First-principles data

Formula & Symmetry & Theory & Result \\
\hline
CaRh$_{6}$Ge$_{3}$Sb & P$\bar{6}$m2, #187 & DFT (r2SCAN) & number of 5s electrons per antimony atom in filled states 1.4; Sb 5s-band center vs. E$_{F}$ (occupied states) -10.97 eV; number of 5p electrons per antimony atom in filled states 3.1; Sb 5p-band center vs. E$_{F}$ (occupied states) -5.04 eV \\
Ba$_{2}$PtGaN & P2$_{1}$/m, #11 & r²SCAN+rVV10 & number of 5p electrons per barium atom in filled states 5.9; Ba 5p-band center vs. E$_{F}$ (occupied states) -13.84 eV; number of 5d electrons per platinum atom in filled states 9.3; Pt 5d-band center vs. E$_{F}$ (occupied states) -3.17 eV; number of 4s electrons per gallium atom in filled states 1.3; Ga 4s-band center vs. E$_{F}$ (occupied states) -6.53 eV \\
K$_{2}$Cd$_{3}$Cl$_{8}$ & C2/m, #12 & r²SCAN+rVV10 & number of 3p electrons per potassium atom in filled states 6.0; occupied K 3p band center relative to the valence band maximum -11.10 eV; number of 4d electrons per cadmium atom in filled states 10; occupied Cd 4d band center relative to the valence band maximum -6.29 eV; number of 3p electrons per chlorine atom in filled states 5.7; occupied Cl 3p band center relative to the valence band maximum -1.16 eV \\
C11H14N2O4 & P21 & r²SCAN+rVV10 & number of 2p electrons per carbon atom in filled states 2.7; occupied C 2p band center relative to the valence band maximum -4.41 eV; number of 1s electrons per hydrogen atom in filled states 0.6; occupied H 1s band center relative to the valence band maximum -5.30 eV; number of 2p electrons per oxygen atom in filled states 4.8; occupied O 2p band center relative to the valence band maximum -3.54 eV \\
Sr$_{5}$In$_{4}$Sn & P4/mmm, #123 & DFT (r2SCAN) & number of 5p electrons per tin atom in filled states 3.6; Sn 5p-band center vs. E$_{F}$ (occupied states) -1.62 eV \\
Pa$_{2}$O$_{5}$ & C2/c, #15 & DFT (r2SCAN) & number of 6d electrons per protactinium atom in filled states 1.5; occupied Pa 6d band center relative to the valence band maximum -3.16 eV; number of 5f electrons per protactinium atom in filled states 1.5; occupied Pa 5f band center relative to the valence band maximum -1.90 eV; number of 2p electrons per oxygen atom in filled states 4.5; occupied O 2p band center relative to the valence band maximum -2.25 eV \\
ScVCu$_{4}$Zn$_{2}$ & P4/mmm, #123 & DFT (r2SCAN) & number of 3d electrons per zinc atom in filled states 10; Zn 3d-band center vs. E$_{F}$ (occupied states) -7.45 eV \\
BaNi2InSn & P4/nmm & DFT (r2SCAN) & number of 5p electrons per indium atom in filled states 2.3; In 5p-band center vs. E$_{F}$ (occupied states) -2.62 eV; number of 5s electrons per tin atom in filled states 1.6; Sn 5s-band center vs. E$_{F}$ (occupied states) -7.55 eV; number of 5p electrons per tin atom in filled states 3.3; Sn 5p-band center vs. E$_{F}$ (occupied states) -2.59 eV \\
TiPt$_{12}$In$_{3}$ & P4/mmm, #123 & DFT (r2SCAN) & number of 5p electrons per indium atom in filled states 2.1; In 5p-band center vs. E$_{F}$ (occupied states) -4.73 eV \\
Cs$_{2}$LiVF$_{6}$ & C2/m, #12 & r²SCAN+U & number of 5p electrons per cesium atom in filled states 6.0; occupied Cs 5p band center relative to the valence band maximum -7.58 eV; number of 3d electrons per vanadium atom in filled states 3.0; occupied V 3d band center relative to the valence band maximum -2.45 eV; number of 2p electrons per fluorine atom in filled states 5.7; occupied F 2p band center relative to the valence band maximum -4.51 eV \\
SrLaFe$_{2}$O$_{6}$ & P2$_{1}$/m, #11 & r²SCAN+U & number of 5d electrons per lanthanum atom in filled states 1.1; La 5d-band center vs. E$_{F}$ (occupied states) -3.52 eV; number of 4f electrons per lanthanum atom in filled states 0.2; La 4f-band center vs. E$_{F}$ (occupied states) -2.63 eV; number of 3d electrons per iron atom in filled states 5.6; Fe 3d-band center vs. E$_{F}$ (occupied states) -6.41 eV \\
C$_{6}$H$_{10}$O$_{5}$ & P2$_{1}$, #4 & r²SCAN+rVV10 & number of 2p electrons per carbon atom in filled states 2.6; occupied C 2p band center relative to the valence band maximum -5.06 eV; number of 1s electrons per hydrogen atom in filled states 0.6; occupied H 1s band center relative to the valence band maximum -5.32 eV; number of 2p electrons per oxygen atom in filled states 4.7; occupied O 2p band center relative to the valence band maximum -3.58 eV \\
Zr4GaP & P4/mcc & DFT (r2SCAN) & number of 3p electrons per phosphorus atom in filled states 3.6; P 3p-band center vs. E$_{F}$ (occupied states) -4.17 eV \\
La$_{4}$Pd$_{2}$Ag$_{5}$ & P2/m, #10 & DFT (r2SCAN) & number of 4d electrons per silver atom in filled states 9.8; Ag 4d-band center vs. E$_{F}$ (occupied states) -5.08 eV \\
Mg$_{3}$Ag$_{3}$AuZn$_{2}$ & P$\bar{6}$2m, #189 & DFT (r2SCAN) & number of 4d electrons per silver atom in filled states 9.9; Ag 4d-band center vs. E$_{F}$ (occupied states) -5.27 eV; number of 5d electrons per gold atom in filled states 9.8; Au 5d-band center vs. E$_{F}$ (occupied states) -5.35 eV; number of 3d electrons per zinc atom in filled states 10; Zn 3d-band center vs. E$_{F}$ (occupied states) -7.74 eV \\
CsLiO & Cmce, #64 & r²SCAN+rVV10 & number of 5p electrons per cesium atom in filled states 5.9; occupied Cs 5p band center relative to the valence band maximum -8.28 eV; number of 2p electrons per oxygen atom in filled states 5.5; occupied O 2p band center relative to the valence band maximum -0.59 eV \\